DFT results

| formula | case | functional | remark | potential energy (relative to the slab at rest and the projectile far away) [eV] |
|---|---|---|---|---|
| rearranged form of bare β-Si3N4(0001) | one impact of a neutral 25 eV Cl atom, incident along the normal, on a line that passes 1.78 Å from N 0.8 Å below the top and 0.46 Å from Si 1.9 Å below the top, slab at 0 K, at the moment of the greatest force on the projectile | r2SCAN | not checked against measurements; one trajectory, not a mean | 13.72 |
| bare TiN(100) surface | one impact of a neutral 50 eV Ar atom, incidence angle 0° from the normal, aiming point displaced 0.1 Å from the centre of the widest gap between the outermost atoms, closest approach of the incident line 1.40 Å to one topmost N and 1.58 Å to another, substrate temperature 0 K, at the moment of largest force on the projectile | PBEsol on r2SCAN geometries | not checked against measurements; one trajectory, not a mean | 19.34 |
| rearranged form of amorphous Al2O3 with F | one impact of a neutral 35 eV Ar atom, incident along the normal, aimed at a point 0.1 Å from the highest Al atom, on a line that passes 0.84 Å from F 1.3 Å above the top and 0.10 Å from Al at the top, slab at 0 K, at the moment of the greatest force on the projectile | PBEsol on r2SCAN geometries | not checked against measurements; one trajectory, not a mean; a learned potential made the glass | 8.40 |
| freely suspended single-layer graphene | one impact of a neutral 50 eV Ar atom, normal incidence, impact line 1.10 Å from one top C atom and 1.11 Å from another top C atom, slab at 0 K, at peak force on the projectile | RPBE on r2SCAN geometries | not checked against measurements; one trajectory, not a mean | 20.98 |
| bare Ru(0001) surface | one impact of a neutral 50 eV Ar atom, snapshot at peak force on a projectile launched straight down at a 0 K slab, toward a spot 0.1 Å from the highest Ru atom, on a line 0.10 Å from a top Ru and 1.48 Å from another Ru 2.0 Å below the top | RPBE on r2SCAN geometries | not checked against measurements; one trajectory, not a mean | 37.68 |
| bare Si(100), with buckled dimers (p(2×2)) | one impact of a neutral 25 eV N atom, incident along the normal, on a line that passes 1.79 Å from Si at the top and 0.84 Å from Si 1.4 Å below the top, slab at 0 K, at the moment of the greatest force on the projectile | r2SCAN+rVV10 on r2SCAN geometries | not checked against measurements; one trajectory, not a mean | 6.58 |
| bare W(110) | one impact of a neutral 5 eV H atom, incident along the normal, on a line that passes 0.87 Å from W at the top and 0.84 Å from W 2.1 Å below the top, slab at 0 K, at the moment of the greatest force on the projectile | PBEsol on r2SCAN geometries | not checked against measurements; one trajectory, not a mean; leaves out the loss to the electrons, which may be larger | 1.25 |
| α-cristobalite SiO2(101) with 4.9 single silanols per nm², after adding 2.5 HF per nm² | one impact of a neutral 50 eV Ar atom, normal incidence, aimed 0.1 Å from the highest Si atom, on a line passing 0.65 Å from an F 0.4 Å above the top and 0.10 Å from an Si 1.1 Å below the top, slab at 0 K, at the moment of greatest force on the projectile | PBEsol on r2SCAN geometries | not checked against measurements; one trajectory, not a mean | 14.37 |
| (100)-oriented Si0.5Ge0.5 (2×1 surface reconstruction, termination of 1 H/dimer atom) | one impact of a neutral 25 eV Ar atom, normal incidence, aimed 0.1 Å from the highest Si atom, on a line passing 0.50 Å from an H 1.4 Å above the top and 0.10 Å from an Si at the top, slab at 0 K, at the moment of greatest force on the projectile | RPBE on r2SCAN geometries | not checked against measurements; one trajectory, not a mean | 11.89 |
| monolayer of MoS2 | one impact of a neutral 25 eV N atom, incident along the normal, on a line that passes 1.44 Å from S at the top and 1.89 Å from S at the top, slab at 0 K, at the moment of the greatest force on the projectile | r2SCAN+rVV10 on r2SCAN geometries | not checked against measurements; one trajectory, not a mean | 3.43 |
| bare MgO(100) surface | one impact of a neutral 35 eV Ar atom, incident along the normal, aimed at a point 0.1 Å from the highest Mg atom, on a line that passes 0.10 Å from Mg at the top and 0.09 Å from O 2.1 Å below the top, slab at 0 K, at the moment of the greatest force on the projectile | PBEsol on r2SCAN geometries | not checked against measurements; one trajectory, not a mean | 14.98 |
| bare monoclinic HfO2(-111) | one impact of a neutral 50 eV Xe atom, incident along the normal, aimed at a point 0.1 Å from the highest Hf atom, on a line that passes 1.69 Å from O at the top and 0.10 Å from Hf 0.9 Å below the top, slab at 0 K, at the moment of the greatest force on the projectile | PBEsol on r2SCAN geometries | not checked against measurements; one trajectory, not a mean | 30.10 |
| free monolayer of h-BN | one impact of a neutral 25 eV Ne atom, incident along the normal, on a line that passes 0.71 Å from B at the top and 0.73 Å from N at the top, slab at 0 K, at the moment of the greatest force on the projectile | r2SCAN+rVV10 on r2SCAN geometries | not checked against measurements; one trajectory, not a mean | 12.64 |
| AlN(0001) with 0.75 ML NH2 and 0.25 ML NH3 on top Al sites | one impact of a neutral 50 eV Ar atom, incident along the normal, on a line that passes 0.88 Å from H 0.5 Å above the top and 0.77 Å from H 0.3 Å above the top, slab at 0 K, at the moment of the greatest force on the projectile | PBEsol on r2SCAN geometries | not checked against measurements; one trajectory, not a mean | 12.82 |
| molybdenum (110) with 0.5 monolayer of adsorbed oxygen in threefold hollow sites, forming a (2×1) superstructure | one impact of a neutral 25 eV Ar atom, incident along the normal, on a line that passes 0.97 Å from Mo 0.1 Å below the top and 1.70 Å from Mo at the top, slab at 0 K, at the moment of the greatest force on the projectile | r2SCAN+rVV10 on r2SCAN geometries | not checked against measurements; one trajectory, not a mean | 14.88 |
| GaN(0001) partially Cl-terminated, 3 Cl to every 4 top-layer Ga | one impact of a neutral 25 eV Ar atom, normal incidence, impact parameter 1.42 Å to Cl (1.8 Å above the top) and 0.16 Å to Ga (0.1 Å below the top), slab at 0 K, at the instant of peak force on the projectile | RPBE on r2SCAN geometries | not checked against measurements; one trajectory, not a mean | 12.22 |
| clean Ge(100) surface with the p(2×2) buckled-dimer reconstruction | one impact of a neutral 15 eV Ar atom, impinging normally, impact parameters 1.00 Å (Ge, 1.6 Å below the top) and 1.57 Å (Ge, 3.0 Å below the top), slab 0 K, at the peak-force instant for the projectile | r2SCAN+rVV10 on r2SCAN geometries | not checked against measurements; one trajectory, not a mean | 7.13 |
| bare Al(111) surface | one impact of a neutral 25 eV Ar atom, snapshot at peak force on a projectile launched straight down at a 0 K slab, toward a spot 0.1 Å from the highest Al atom, on a line 0.10 Å from a top Al and 1.54 Å from another Al 2.5 Å below the top | PBEsol on r2SCAN geometries | not checked against measurements; one trajectory, not a mean | 11.03 |
| one-layer-thick 2D WSe2 | one impact of a neutral 25 eV H atom, incident along the normal, aimed at a point 0.1 Å from the highest W atom, on a line that passes 1.84 Å from Se at the top and 1.87 Å from Se at the top, slab at 0 K, at the moment of the greatest force on the projectile | r2SCAN | not checked against measurements; one trajectory, not a mean | 24.67 |